Simulation summary

| Formula | Symmetry | Case | Functional | Calculated widest band gap in the vicinity of the Fermi level [eV] | Calculated energy gap between occupied and unoccupied states [eV] |
|---|---|---|---|---|---|
| SrC2-II | C2/c | neutral Sr interstitial, 24-atom cell | DFT-PBE | 2.452 | 0.000 |
| Cd2Zn3Se3Te2 | No. 8 | sulfur-on-selenium substitution (next to 4 Zn), site fraction 1/9 | hybrid DFT (HSE06) | 0.886 | 0.886 |